First-principles data

- MgHg2Pb2Se5 (space group I-4m2): HSE cell volume per atom 33 Å^3/atom
- C<sub>4</sub>Br<sub>4</sub>S<sub>3</sub> (space group #2): r2SCAN+D3(BJ)-ATM (remark: doubtful) m<sub>e</sub>* 1.48 m_0
- Al<sub>2</sub>Zr<sub>3</sub> (space group #127), under 10 GPa: r²SCAN unit-cell edge length a 7.507 Å, lattice parameter c 3.367 Å, ρ 5.734 g cm⁻³, mean nearest-neighbour (NN) spacing 2.711 Å, mean radius of the first coordination shell around the zirconium site 3.006 Å; vs experiment: Al2Zr3 (P42/mnm) at ambient pressure: density 5.34 g/cm³ (X-ray density)
- In<sub>5</sub>Cu (space group #65), constrained to the AgIn<sub>5</sub> lattice: r²SCAN mean nearest-neighbour (NN) spacing 3.147 Å, ⟨d⟩ from the Cu site to its 12 NNs 3.175 Å
- ScBiOS<sub>2</sub> (space group #129): vdW-DF-cx (remark: without LO-TO splitting) highest-frequency Γ mode without LO–TO splitting 480 cm⁻¹
- C<sub>4</sub>H<sub>5</sub>IN<sub>2</sub>O (space group #2), (010) in-plane biaxial strain of -3%: rVV10 theoretical bandgap energy 3.1 eV
- C<sub>20</sub>H<sub>16</sub>Br<sub>2</sub> (space group #2), under 4.5 GPa: HSE06+D3 m<sub>e</sub>* 1.15 m_0
- C<sub>5</sub>H<sub>10</sub>CdN<sub>4</sub>O<sub>4</sub>S<sub>2</sub> (space group #19), under 6 GPa: PBEsol+D3(BJ) theoretical min. direct gap 3.435 eV